DFT results

Task: estimate the HISS result for Au12Ge(001) (space group Im-3) (slab thickness = 3.8 Å).
Answer: electron work function 5.39 eV

Task: estimate the hybrid DFT (HSE06) result for V2CGe(11-20) (space group R3m) (slab thickness = 7.4 Å).
Answer: magnetic moment per atom 0.39 μ_B/atom

Task: estimate the DFT-PBEsol result for B6C (space group R-3m).
Answer: average DOS within approximately ±0.4 eV of the Fermi level 0.160 states/eV per atom

Q: What does hybrid DFT (HSE06) give for HfPdSb(010) (space group Pnma) (slab thickness = 4.4 Å) (remark: doubtful: it includes the strain energy of another functional's geometry)?
A: The surface energy γ is 0.98 J/m².